DFT results

CHNH₂* fragmentation step giving NH₂* + CH* on an Ru(101̄5) slab by rev-vdW-DF2 (remark: not checked against measurements) => ΔE_rxn (species adsorbed separately) -1.20 eV
the reaction SiHOC(CH3)(CHC(CH3)(O))* → acac* + SiH* on Mo(110), acac: acetylacetonate by optB88-vdW//rev-vdW-DF2 (remark: not checked against measurements) => ΔE_rxn (species adsorbed separately) -0.80 eV
amorphous SiO₂ surface bearing 4.1 OH groups per nm², reaction [C4H9O3P]H* + Ru(EtCp)(dmpd) → [C4H9O3P]Ru(EtCp)* + Hdmpd (Ru(EtCp)(dmpd) = (2,4-dimethylpentadienyl)(ethylcyclopentadienyl)ruthenium) at a full inhibitor layer of butylphosphonic acid (bound by BuPO3H2 + OH* → PC4H10O3* + H2O; 3.4 per nm²), 1.45 nm² cell by HSE06-D3(BJ)//r2SCAN+rVV10 (remark: not checked against measurements; one patch of a glass that a learned potential made; the slab has a lower form) => reaction energy from the separated reactants to the adsorbed products -0.20 eV